First-principles data

crystal & space group & system & theory & calculated bandgap [eV] \\
\hline
cubic Zn$_4$FeLu & F$\bar{4}$3m, #216 & - & DFT-PBEsol & 0.0 \\
CrNiF6 & R-3 & -3% biaxial strain in the (0001) plane & DFT-r2SCAN & 0.3 \\
rhombohedral LuLiTe$_2$ & R$\bar{3}$m, #166 & - & rSCAN & 1.4 \\
cubic NiTa & Pm$\bar{3}$m, #221 & - & DFT-r2SCAN & 0.0 \\
orthorhombic Nb$_6$ZrC$_2$N$_5$ & Imm2, #44 & - & DFT-HSE06 & 0.0 \\
monoclinic HfW$_2$ZrC$_4$ & C2/m, #12 & at the lattice parameters of ZrW$_2$TaC$_4$ & DFT-r2SCAN & 0.0 \\
aluminate sodalite Al$_6$Sr$_4$O$_{12}$S & - & - & DFT (LDA) & 3.1 \\
monoclinic GaSiTe$_3$ & C2/m, #12 & - & HSE06+D3(BJ) & 0.7 \\
monoclinic Cu$_6$AgNi & P2/m, #10 & at 5 GPa & DFT-HSE06 & 0.0 \\
triclinic GaAlMo$_4$W$_2$ & P$\bar{1}$, #2 & Pmmm-type ordering & DFT-HSE06 & 0.0 \\
rhombohedral CH$_6$F$_6$N$_3$As & R$\bar{3}$m, #166 & at the lattice parameters of CH$_6$F$_6$N$_3$P & r²SCAN+D3(BJ) & 4.0 \\
monoclinic Al$_5$Te$_6$ & C2/m, #12 & - & DFT-HSE06 & 0.0 \\
B2 AuTi & - & - & r²SCAN+rVV10 & 0.0 \\
LiAs3O8 & C2/m & +3% biaxial strain in the (001) plane & evGW@r²SCAN & 4.4 \\
YZr4TiGe4 & P4/m & - & DFT-PBEsol & 0.0 \\
PbP2O6F2 & P-3 & - & r²SCAN+D3(BJ) & 3.2 \\